PBEsol on HSE06 geometries gives chromium at the silicon position (Cr_Si) in 4H-carborundum (4H polytype, charge 0, spin 1, on the quasi-cubic site of Si, about C3v symmetry, nucleus: Si with 4 C at 1.88 to 1.89 Å, 3.07 Å from the atom with the most spin, mean of 9 alike) (remark: the isotropic part lacks core polarization) an isotropic ²⁹Si hyperfine coupling a of -17.7 MHz and an axial ²⁹Si hyperfine coupling b (A∥ = a + 2b) of -1.17 MHz.
r2SCAN with semicore states gives an O atom (bonded to 2 In and 1 Ga at 1.84 to 2.14 Å) in amorphous InGaZnO4 (defect-free, quenched sample 3) (remark: such values missed their lab check; a learned potential made the glass) a quadrupole coupling C_Q of ¹⁷O of 5.35 MHz.